When intermetallic MgZrIn₂ (I4/mmm) is calculated with the RPA on formation and cohesion (on PBEsol's orbitals), the RPA cohesive energy is 3.27 eV atom⁻¹.
When As₂O₅ (C2/c) is calculated with the RPA on formation and cohesion (on PBEsol's orbitals), the RPA cohesive energy is 3.76 eV atom⁻¹. Experimentally, As2O5 (P212121) has a cohesive energy of 4.0329 eV per atom (0 K).
We ran the RPA on formation and cohesion (on PBEsol's orbitals) on TiCoBi (F-43m) and found that its RPA cohesive energy is 4.10 eV atom⁻¹.
When SrAl₂H₂ (strontium aluminum hydride) (P3̄m1) is calculated with the RPA on formation and cohesion (on PBE's orbitals), the RPA cohesive energy is 2.91 eV atom⁻¹ and the ACFDT-RPA formation energy is -0.35 eV atom⁻¹.
When intermetallic Ca₂Pd₂Zn (Immm) is calculated with the RPA on formation and cohesion (on PBEsol's orbitals), the RPA cohesive energy is 2.91 eV atom⁻¹ and the ACFDT-RPA formation energy is -0.67 eV atom⁻¹.
We ran the RPA on formation and cohesion (on PBEsol's orbitals) on B82-Zr2Al (P63/mmc) and found that its RPA cohesive energy is 5.44 eV atom⁻¹.
When Li₈N₂Se (I4₁md) is calculated with the RPA on formation and cohesion (on PBE's orbitals), the RPA cohesive energy is 2.86 eV atom⁻¹ and the ACFDT-RPA formation energy is -0.71 eV atom⁻¹.
We ran the RPA on formation and cohesion (on PBEsol's orbitals) on YTiB4 (P6/mmm) and found that its RPA cohesive energy is 5.89 eV atom⁻¹.